According to DD-r²SCAN, Al at the Si position next to the H interstitial (Al_Si–H_i) in quartz (SiO2) [P3_221] (μ_tot(q = 0) = 0 μB, μ_tot(q = -1) = 1 μB) (remark: one charge is never the lowest (negative U); from an extrapolated curve; such values missed their lab check) has a reorganisation energy λ for q = -1, starting at the q = 0 equilibrium geometry of 4.02 eV.

At the DFT-PBEsol level, the band of the symmetric Zn-O stretch of O bonded to Al and two Zn (mixed with the Zn-O stretch of OH bonded to two Zn; In-O stretch of OH bonded to Al and In; one mode per cell) at the reacting site after the step O-AlCl2* + H2O → O-AlCl(OH)* + HCl (earlier: AlCl3 monomer binds at O-H and loses Cl as HCl) on amorphous InGaZnO4 with 6.9 OH per nm² (1.2 nm² cell) (remark: such values missed their lab check in r2SCAN+rVV10; one small patch, and a learned potential made the glass; the product may have lower forms; less sure, as it couples to atoms that were held) shows a band position (harmonic approximation) of 434 cm^-1.

According to r²SCAN+rVV10, a Cl atom (in Cl3Mo; bonded to Mo, and to 2 Cu of the surface) of the adsorbed product of the step MoCl4* → MoCl3* + Cl* (earlier: MoCl5 dissociates at its bond to Cl) on bare Cu(111) slab (surface coverage 1.14 nm⁻²) (remark: the product may have lower forms) has a length of the Cl–Mo bond of 2.42 angstrom, a shortest adsorbate–surface Cl–Cu distance of 2.56 angstrom, a longest adsorbate–surface Cl–Cu bond of 2.60 angstrom and a height above the topmost non-hydrogen atom of the adsorbate-free surface of 2.3 angstrom.

At the TASK on r²SCAN geometries level, InGaZnO4 (R3m) with V on 11.1% of the Zn sites (1.4×10²¹ cm⁻³) (crystal with Ga and Zn in separate layers, periodic array of neutral dopants, at the undoped r2SCAN lattice, no spin-orbit coupling) (remark: not checked against measurements) shows a band-unfolding weight on the Fermi surface of 78 %, a relative V weight in the band's Fermi-surface states of 13 % and a percentage contribution of the replaced atom to the undoped band at the Fermi level of 0.8 %.

At the r²SCAN+rVV10 level, a surface Hf atom (bonded to 6 O, and to F of the adsorbate; 1.1 Å below the adsorbate-free surface's top heavy atom) beside intact adsorbed SiF4 on pristine monoclinic HfO2(001) (surface coverage 0.95 nm⁻²) (remark: the surface is metastable, as it has a lower form; at best metastable, as a reacted form is lower; a bond of the surface opens) shows a minimum bond distance r_min(Hf–O) of 1.98 angstrom, a longest Hf–O bond length of 2.36 angstrom and a hafnium–fluorine bond distance to the adsorbate of 2.34 angstrom.

According to rev-vdW-DF2, the band of the symmetric N-H stretch of weakly hydrogen-bonded NH2 bonded to Si (one mode per cell) at the reacting site before the step N-HfCl(NH2)2* + NH3 → N-Hf(NH2)3* + HCl (earlier: HfCl4 binds at N-H and loses Cl as HCl, then NH3 replaces the grafted group's Cl with NH2, releasing HCl (twice)) on NH2/NH-terminated β-Si3N4(0001) (6.0 NH2 nm⁻², 6.0 NH nm⁻²) (supercell cross-section 1.5 nm²) has a ⟨d⟩ of the stretching bonds of 1.022 angstrom.

At the HSE06-D3(BJ) on r²SCAN+rVV10 geometries level, a bilayer of GaSe-type Ga2SSe (S-Ga-Ga-Se from the bottom) on GaSe in AbbA CaaC stacking (stacking sequence read from the bottom up, capital letters denote anions, lattice-matched by strain) (remark: not checked against measurements; sensitive to the layer spacing, which this method didn't relax) shows a stacking energy relative to AbbA BccB of 2.16 meV per unit cell.

At the HISS level, interstitial O near the interface of amorphous Al2O3 on bixbyite In2O3(001) (0.4 Å into the amorphous Al2O3 from interface 2, bonded to 2 Al + 1 In at charge +2, bonded to 4 Al at charge -2) (remark: one site in one model; the glass itself may hold the carrier; the defect moves or rebonds away from this site; its depth differs with its charge; a lower state of another sort isn't counted; the same calculation in HSE06 missed its lab check) shows a +2/+1 transition level above the VBM of bixbyite In2O3 of 0.87 eV.

At the RPBE//rev-vdW-DF2 level, N2 adsorbed on the MeCp-precovered Ru(0001) surface (1.9 MeCp/nm²) (cell cross-section 1.59 nm^2) (remark: the same calculation in rev-vdW-DF2 missed its lab check on clean surfaces) shows an adsorption energy ΔE_ads (exothermic negative) of -0.22 eV.

At the PBEsol on r²SCAN geometries level, Li on Hf's site in HfC [Fm-3m] (remark: not checked against measurements) shows a heat of solution of lithium (references: bulk Li and bulk Hf) of 6.33 eV.

At the optB88-vdW//rev-vdW-DF2 level, Si2H6* dissociation to 2 SiH3* on the Mo(110) surface covered with 1.7 (CH3)3CN per nm² (cell cross-section 1.75 nm^2) (remark: not checked against measurements; an adsorbed state may be short-lived; only a state on top of the layer, and a chemisorbed one may have been missed; it may split as it lands) shows a reaction energy with each species adsorbed separately of -3.83 eV.

According to DFT-r2SCAN, the V_N + 2F defect close to the interface of Si3N4 on the polar faces of Al0.25Ga0.75N (within Al0.25Ga0.75N at 1.4 Å from interface 1, formed by Si3N4 and the metal-polar (0001) surface of Al0.25Ga0.75N) (remark: one site in one model; not checked against measurements) has a total binding energy with respect to 2 isolated F atoms (positive = stable), with the charge state held at +1 of 9.26 eV, a total binding energy with respect to 2 isolated F atoms (positive = stable), with the charge state held at 0 of 8.94 eV, a total binding energy with respect to 2 isolated F atoms (positive = stable), with the charge state held at -1 of 9.72 eV, a binding energy relative to 2 free F atoms (positive if bound), Fermi level at the VBM of Al0.25Ga0.75N of 9.09 eV, a binding energy of 2 F atoms with respect to free atoms, positive for bound, Fermi level at the middle of the Al0.25Ga0.75N band gap of 9.26 eV and an energy gained on binding 2 isolated fluorine atoms, Fermi level at the CBM of Al0.25Ga0.75N of 9.71 eV.